Within HSE06 hybrid DFT, the (10-10) Co1 Cu4 Pt1 surface (P-3m1) (film thickness 13.5 Å) is found to have an average DOS within approximately ±0.2 eV of the Fermi level of 0.290 states/eV per atom, a spin polarization near the Fermi level of -5.52 % and a maximum local spin moment of 2.229 Bohr magnetons.
Within HSE06 hybrid DFT, Bi on the Si site in AlB2-type YSi2 (sublattice concentration 1/16) is found to have an average DOS within approximately ±0.4 eV of the Fermi level of 0.431 states/eV per atom.
Within r2SCAN meta-GGA, the (10-10) Ga1 Mg1 Pd1 surface (P-62m) (film thickness 21.3 Å) is found to have an average distance from each atom to its closest neighbor of 2.650 angstrom, a slab thickness d between the centres of the outermost atoms of 19.30 angstrom and a shortest interatomic contact of 2.543 angstrom.
Within N12, the (100) Ni5 Pd2 Pt2 surface (C2/m) (film thickness 20.8 Å) is found to have a work function of 4.43 eV.
Within vdW-DF2, Al2 As1 B2 P1 Sb2 (Cm) is found to have an average DOS within approximately ±0.4 eV of the Fermi level of 0.099 states/eV per atom.
A thin film exposing the (0001) face of Al3 Ti4 (thickness: approx. 11 Å) was studied in HSE06 hybrid DFT, where its work function equals 4.31 eV.
Y6PtIn2 (P-62m) was studied in r2SCAN meta-GGA, where its average DOS within approximately ±0.4 eV of the Fermi level equals 1.238 states/eV per atom.
Ba1 Fe1 O6 Os1 (P312) was studied in CHGNet 0.3.0 (machine-learned potential), where its lowest zone-center optical phonon frequency (negative if imaginary) equals 65.02 cm^-1.
Within HSE06 hybrid DFT, Cu2 Hf1 S2 Se1 (P2_1/m) is found to have a calculated energy gap of 1.45 eV.
Within DFT-LDA, the (110) surface of Mg2YAu (Cmcm) (12.1 Å film) (remark: doubtful: it includes the strain energy of another functional's geometry) is found to have a surface energy per unit area of 1.26 J/m2.
Within MACE-MPA-0+D3(BJ) (machine-learned potential), a freestanding sheet of Cl3 Li1 Zn1 (C2/m) (1 layer thick) is found to have an energy of cleavage of 0.19 J/m2.
Within GGA-PBEsol, the (100) surface of FePt (C2/m) (13.0 Å film) is found to have a surface energy per unit area of 2.03 J/m2.
Within r2SCAN+SOC, the (010) Al1 Au1 surface (Pnma) (film thickness 8.8 Å) (remark: doubtful) is found to have an average DOS within approximately ±0.2 eV of the Fermi level of 0.233 states/eV per atom.
the (110) C1 Hf3 Si1 surface (Cmcm) (film thickness 13.0 Å) was studied in r2SCAN meta-GGA, where its average DOS within approximately ±0.2 eV of the Fermi level equals 0.517 states/eV per atom.
the (10-10) Mn1 Ni5 surface (P-62m) (film thickness 11.1 Å) was studied in optB88-vdW, where its magnetic moment equals 1.08 μ_B/atom.
the (100) Be2 S1 Se4 Zn3 surface (I-4m2) (film thickness 3.8 Å) was studied in r2SCAN meta-GGA, where its calculated direct band gap equals 3.115 eV.